Computed values

- CoSi2 in Fm-3m, fluorite-type structure, in shear on (111) along [1-10], other stresses relaxed: RPBE (remark: not checked against measurements; in r2SCAN an instability sets in before the peak) engineering shear strain γ at the ideal shear strength 35 %
- cubic tantalum monocarbide in Fm-3m, in shear on (110) along [1-10], other stresses relaxed: RPBE (remark: not checked against measurements; in r2SCAN an instability sets in before the peak) engineering shear strain γ at the ideal shear strength 19.4 %
- cubic scandium mononitride in Fm-3m, in shear on (110) along [1-10], other stresses relaxed: DFT (r2SCAN) (remark: not checked against measurements; in r2SCAN an instability sets in before the peak) engineering shear strain γ at the ideal shear strength 28 %
- cubic trinickel aluminide in Pm-3m, L12 structure, in shear on (111) along [1-10], other stresses relaxed: RPBE (remark: not checked against measurements) engineering shear strain γ at the ideal shear strength 13.1 %
- tetragonal zirconium trialuminide in I4/mmm, D023 structure, in shear on (001) along [110], other stresses relaxed: DFT (PBEsol) (remark: not checked against measurements) engineering shear strain γ at the ideal shear strength 19 %
- hexagonal silicon carbide in P63mc, 6H polytype, in shear on (0001) along [2-1-10], other stresses relaxed: RPBE (remark: not checked against measurements) engineering shear strain γ at the ideal shear strength 29.8 %
- monoclinic zirconium dioxide in P21/c, baddeleyite structure, axes a < b < c, β = 99°, in shear on (110) along [001], other stresses relaxed: RPBE (remark: not checked against measurements) engineering shear strain γ at the ideal shear strength 11 %
- trigonal hafnium disulphide in P-3m1, 1T polytype, in shear on (0001) along [2-1-10], other stresses relaxed: rev-vdW-DF2 (remark: not checked against measurements; the indices depend on the axes' setting, which may be turned 180° about c from the usual one) engineering shear strain γ at the ideal shear strength 8.7 %
- hexagonal tantalum mononitride in P-62m, ε-phase structure, in shear on (11-20) along [0001], other stresses relaxed: DFT (PBEsol) (remark: not checked against measurements) engineering shear strain γ at the ideal shear strength 17.5 %
- cubic zinc(II) selenide in F-43m, in shear on (111) along [11-2], other stresses relaxed: RPBE (remark: not checked against measurements; another distortion may set in much earlier) engineering shear strain γ at the ideal shear strength 49 %
- cubic niobium mononitride in Fm-3m, in shear on (111) along [1-10], other stresses relaxed: RPBE (remark: not checked against measurements; in r2SCAN the structure is unstable, or nearly so, even before it's strained; earlier instabilities weren't tested) engineering shear strain γ at the ideal shear strength 10.5 %
- InN in P63mc, wurtzite structure, in shear on (0001) along [2-1-10], other stresses relaxed: DFT (PBEsol) (remark: not checked against measurements) engineering shear strain γ at the ideal shear strength 26.6 %
- cubic quicklime in Fm-3m, in shear on (110) along [1-10], other stresses relaxed: DFT (r2SCAN) (remark: not checked against measurements; in r2SCAN an instability sets in before the peak) engineering shear strain γ at the ideal shear strength 24.5 %